Computed values

Compound	Space group	System	Theory	Remark	Result	measured
PdAl intermetallic	P2₁3	-	rev-vdW-DF2	doubtful	density of states within about 0.4 eV of the Fermi energy 0.227 states/eV per atom	-
Sc₂Co₃Au₄ intermetallic	Fmmm	-	BEEF-vdW	-	density of states within about 0.4 eV of the Fermi energy 0.725 states/eV per atom; spin polarization near the Fermi level -35.88 %; maximum local spin moment 1.485 μ_B	-
Fe₄Si₇Ge	Imm2	-	RPA@r2SCAN	-	E_f 0.0 eV atom⁻¹	-
CoNiCu₂ intermetallic	P-6m2	Au incorporated on the Ni sublattice, 1 out of 9	PBEsol	-	density of states within about 0.4 eV of the Fermi energy 0.972 states/eV per atom; spin polarization near the Fermi level -47.91 %; total spin moment per cell 15.64 μ_B; maximum local spin moment 1.597 μ_B	-
Pd3AgZn	C2/m	neutral C interstitial, 30-atom cell, from the pure elements	r2SCAN	-	ΔEf 1.9 eV	-
Fe₅Al₄Si (iron aluminum silicide)	P4/mmm	-	PBEsol	doubtful	density of states within about 0.4 eV of the Fermi energy 1.019 states/eV per atom; spin polarization near the Fermi level -45.93 %	-
Cu2AlTeSe2	Cmc21	-	HSE06	-	computed band-gap energy 0.0 eV	-
zinc-blende GaAs	F-43m	-	r2SCAN0	-	computed largest eigenvalue gap in the neighborhood of the Fermi level 2.200 eV; computed energy of the lowest unoccupied state relative to the highest occupied state 2.200 eV	band gap = 1.35 eV (direct)